Calculated properties

r2SCAN predicts that a neutral Sr interstitial in Sr2NiH5 (I4mm) (32-atom cell) (remark: doubtful) has a net μ_spin per cell of 2.493 μ_B.
PBEsol predicts that a neutral sodium vacancy (VNa) in cubic NaLuRuH6 (F-43m) (36-atom simulation cell) has a net μ_spin per cell of 1 μ_B and a largest on-site spin moment of 0.194 μ_B.
r2SCAN predicts that In substituting for Sn in orthorhombic SrSnO3 (Pnma) (25% In) has a net μ_spin per cell of 0.974 μ_B and a largest on-site spin moment of 0.117 μ_B.
HSE06 predicts that a neutral In vacancy (site 1 of 2) in In3Al2N5 (R-3m) (40-atom cell) (remark: doubtful) has a net μ_spin per cell of 0.500 μ_B and a largest on-site spin moment of 0.318 μ_B.
rVV10 predicts that a phosphorus atom occupying a selenium lattice site (PSe) in tetradymite-type Bi2Se2Te (1 in every 14 substituted) (remark: doubtful) has a net μ_spin per cell of 0.245 μ_B and a largest on-site spin moment of 0.062 μ_B.
PBEsol+SOC predicts that a sodium atom occupying a niobium lattice site (NaNb) in cubic double perovskite strontium aluminum niobate (1 in every 4 substituted) (remark: doubtful: the moment doesn't fit the electron count, so bands are partly filled on this k-mesh) has a net μ_spin per cell of 3.07 μ_B, a largest on-site spin moment of 0.268 μ_B and a magnitude of the largest atomic orbital magnetic moment of 0.006 μ_B.
LDA predicts that a lead atom occupying a germanium lattice site (PbGe) (next to 6 Fe and 3 Mn) in trigonal MnFeGe (P31m) (1 in every 9 substituted) (remark: doubtful) has a net μ_spin per cell of 41.43 μ_B.
WC gives a platinum atom occupying a beryllium lattice site (PtBe) in tetragonal beryllium oxide (BeO) (P42/mnm) (doped with 3.12% platinum) a net μ_spin per cell of 2 μ_B and a largest on-site spin moment of 1.171 μ_B.